DFT results

crystal; symmetry; system; theory; remark; equilibrium activation energy of diffusion by vacancies, from its most stable site [eV]
Nb; Im-3m, #229; Y solute; optB86b-vdW on r2SCAN geometries; the same calculation in r2SCAN missed its lab check on differences between solutes; 2.79